Compound & Case & Theory & Remark & Mean Born dynamical charge of gallium in the a direction [e] & ⟨Z*$_{bb}$⟩ of Ga [e] & Mean Born effective charge Z*$_{cc}$ of Ga [e] & Mean Born dynamical charge of titanium in the a direction [e] & ⟨Z*$_{bb}$⟩ of Ti [e] & Mean Born effective charge Z*$_{cc}$ of Ti [e] \\
\hline
anatase TiO$_{2}$:Ga,Cl (1 Ga replacing Ti, 1 Cl replacing O, 8-formula-unit cell) & lowest-energy configuration found, zero stress, space group P1, axes of the ideal anatase cell with a ≤ b & PBEsol on r²SCAN+rVV10 geometries & not checked against measurements & 3.87 & 3.01 & 3.82 & 6.04 & 5.01 & 5.31 \\
perovskite SrTiO$_{3}$:Ga,Ta (1 Ga_Ti + 1 Ta_Ti per 4 f.u.) & most stable configuration found, fully relaxed, P4 symmetry, pseudocubic a ≤ b ≤ c & PBEsol on r²SCAN+rVV10 geometries & not checked against measurements & 4.23 & 4.23 & 4.09 & 6.26 & 6.26 & 6.87 \\